Calculations on Al8P3As5 (Cm) (Cm order with 33% unlike pairs) with WC (remark: doubtful: it includes the strain energy of another functional's geometry) yield a ΔE relative to the Cm ordered structure (46% unlike pairs) of -0.013 meV per atom.
Calculations on ordered In0.5Ga0.5Se (P4/mmm) with SevenNet-l3i5 (machine-learned potential) yield a formation energy per atom of -0.38 eV per atom.
Calculations on rubidium tetrafluoroferrate(III) (P4/mmm) ((001)-plane biaxial strain: +3%) with DFT-r2SCAN yield an out-of-plane strain ε⊥ for the (001) orientation of -1.418 %.
Calculations on VWO4 (Pc) with DFT-PBE yield a formation energy per atom of -2.02 eV per atom.